Simulation summary

| Compound | Symmetry | Case | Functional | Result |
|---|---|---|---|---|
| TiNbWAl | F-43m | - | r2SCAN meta-GGA | volume 16.4 Å³/atom |
| AuAg2SiSe4(100) surface | I-42m | 14.4 Å thick film | PET-MAD-S 1.6 (machine-learned potential) | surface energy 0.27 J/m2 |
| Mg6Si3Ge | Amm2 | - | DFT (PBEsol) | volume 19.1 Å³/atom |
| PtPdTeSe3 | Pc | (010) surface, 6.0 Å film | r2SCAN meta-GGA | calculated band gap 0.00 eV |